formula & symmetry & functional & remark & mixing energy relative to BaAgBiSe₃ and BaAgBiS₃ in the P21/m structure [meV/atom] \\
\hline
Ba2Ag2Bi2SeS5 & Pm & MS2 & doubtful: it includes the strain energy of another functional's geometry & 3.671 \\